Computed values

Task: estimate the r2SCAN+rVV10 result for K3SbO4 [P-1].
Answer: ρ 3.59 g/cm^3, energy above the convex hull of competing phases -58 meV atom⁻¹ and E_coh 3.91 eV atom⁻¹

Q: What does r2SCAN+rVV10 give for BeZn3PoTe3 [R3m, no. 160]?
A: The bulk modulus is 52 GPa.

Task: estimate the r²SCAN result for the (101) surface of Fe2Co [P4/mmm].
Answer: γ_surf 2.86 J m-2

Q: What does r²SCAN give for MoTi15CuBi15O56 [P1, no. 1]?
A: The magnetic moment is 0.00 μB/atom.